{"formula": "ordered Ge0.125Si0.875 (111) surface", "sg": "P-43m, #215", "xc": "r²SCAN+rVV10", "remark": "may be polar", "surface energy σ [J/m²]": 1.75}
{"formula": "ScInS3 (010) surface", "sg": "Cmc2_1, #36", "xc": "r²SCAN+rVV10", "surface energy σ [J/m²]": 0.15}